[DFT (PBEsol)] (1 0 0) NiRhLaSi2 surface [No. 119], 4.1 Å thick: surface energy σ = 1.66 J/m^2
[PET-OMAD-S (machine-learned potential)] (1 1 0) GaIr2Ti8 surface [No. 12], 4.1 Å thick: surface energy σ = 2.15 J/m^2
[LAK] MoZrSe3Te [No. 156], point defect S_Se (site 3 of 3), substituted fraction x = 1/12: DOS near EF (about ±0.4 eV) = 0.350 states/eV per atom
[hybrid DFT (HSE06)] TiIrGe [P-6m2], (11-20) surface, 8.5 Å film: DOS near EF (about ±0.2 eV) = 0.764 states/eV per atom
[DFT (r2SCAN)] ordered Hf0.5Zr0.5N [No. 59], neutral point defect V_Zr, 32 atoms/cell: DOS near EF (about ±0.4 eV) = 0.259 states/eV per atom
[HSE06+D3(BJ)] VSn2S5Se [Cm]: net magnetization = 0.11 Bohr magnetons per atom
[DFT (r2SCAN)] (1 0 0) Ni6RhW surface [No. 139], 3.6 Å thick (remark: doubtful): work function φ = 4.87 eV
[DFT (PBEsol)] (1 1 0) Hf3Se surface [No. 82], 15.3 Å thick: theoretical band-gap energy = 0.00 eV
[DFT (r2SCAN)] TiHfCdO5 [No. 36] (remark: doubtful): mh* (harmonic average over directions) = 4.692 m_e
[r2SCAN+D3(BJ)] AgC4N3 [Ima2], Pt substituting for Ag, 1 in 6: energy of substitution = 1.19 eV
[DFT (PBEsol)] β-MoB2 [R-3m]: DOS near EF (about ±0.4 eV) = 0.291 states/eV per atom
[DFT (LDA)] Ag2SrTe2 [No. 139]: electron effective mass m* = 0.19 m_e
[r2SCANh] CsLi2BaBr5 [P4/mmm]: theoretical width of the largest electronic gap close to EF = 5.460 eV, theoretical occupied-unoccupied gap = 5.460 eV
[HSEsol+SOC] (0 1 0) BiLuO4 surface [No. 15], 5.5 Å thick (remark: doubtful: it includes the strain energy of another functional's geometry): surface energy σ = 1.32 J/m^2
[r2SCAN+D4] AuCa2O2Br [No. 166]: mean atomic volume = 19.6 Å3/atom
[HSEsol] Cs2Se2O5 [P1]: theoretical width of the largest electronic gap close to EF = 5.123 eV, theoretical occupied-unoccupied gap = 5.123 eV
[rev-vdW-DF2] PdMg3, (11-20) thin film, around 12 Å in thickness (remark: doubtful): DOS near EF (about ±0.2 eV) = 0.521 states/eV per atom
[r2SCAN+rVV10] famatinite Cu3SbS4 [No. 121], point defect Te_Cu (site 1 of 2), substituted fraction x = 1/12: DOS near EF (about ±0.4 eV) = 0.318 states/eV per atom
[hybrid DFT (HSE06)] RhZnYGe2 [No. 119]: theoretical band-gap energy = 0.00 eV
[r2SCAN+rVV10] TlHCl2 [No. 11], 2D sheet, 3L (remark: doubtful): thickness between the outermost atoms = 28.99 Å, mean spacing of neighbouring layers = 10.17 Å
[DFT (LDA)] In2Al3N5 [C2], neutral N vacancy (next to 3 Al and 1 In), 30-atom cell, from the pure elements (remark: doubtful: it includes the strain energy of another functional's geometry): formation energy E_f = 5.24 eV
[r2SCAN+D3(BJ)] In3Se4 [R-3m], Ag substituting for In (3-fold site), 1 in 12: DOS near EF (about ±0.4 eV) = 0.160 states/eV per atom
[r2SCAN+D3(BJ)-ATM] Nb4AlGeC2 [P-6m2]: E_f = -0.62 eV/atom
[MACE-MPA-0 (machine-learned potential)] ordered In1.5Al0.5O3 [No. 187], point defect P_O (next to 4 In), substituted fraction x = 1/18: energy of substitution = 4.09 eV